| Formula | Symmetry | System | lab value | Theory | Result |
|---|---|---|---|---|---|
| HfSn₃O₅ | P2₁/c, no. 14 | - | - | r2SCAN+rVV10 | E_form -2.2 eV per atom |
| Mg₂BeO₃ | Cmc2₁, no. 36 | - | - | DFT (r2SCAN) | atomic volume 8 Å³ per atom |
| GaAl2BN4 | Pc | - | - | DFT (r2SCAN) | magnetic moment per atom 0.0 μB/atom |
| Fe3O4 | P21/m | - | - | r2SCAN+U | magnetisation μ₀M with spins free to rotate 0.18 T; net magnetization per magnetic atom after relaxation of the spin directions 0.39 μ_B |
| Cu₂HfO₅ | P2₁, no. 4 | - | - | DFT (r2SCAN) | calculated bandgap 0.0 eV |
| AlAsO4 | I-4 | - | AlAsO4 (trigonal, P3121): bulk modulus 36 GPa | r2SCAN+rVV10 | B0 23 GPa |
| Pt₃InAs₅ | Iba2, no. 45 | - | - | r2SCAN+rVV10 | magnetic moment per atom 0.0 μB/atom |
| MgFeGa | Cmcm, no. 63 | - | - | DFT (r2SCAN) | E_form -0.1 eV per atom |
| Cu₂AgP₂ | P-1, no. 2 | - | - | r2SCAN+rVV10 | E_form 0.1 eV per atom |
| HfNi₃B₂ | P6/mmm, no. 191 | - | - | DFT (r2SCAN) | atomic volume 10 Å³ per atom |
| Au2RuO6 | P-1 | - | - | DFT (r2SCAN) | density ρ 7.08 g/cm^3; signed distance to the hull of all other phases (positive above) 54 meV atom⁻¹; cohesive energy of the solid 3.78 eV per atom |
| Ca₂NiCoN₂ | P4₂/mnm, no. 136 | double counting: fixed, bands: r2scan, kelvin: 600 | - | r2SCAN+DMFT at 600 K with a fixed double counting | magnetic-ion contribution to the states at the poorer edge of the DMFT gap (0 if there is no gap or a wide band sets it) 0.00 % |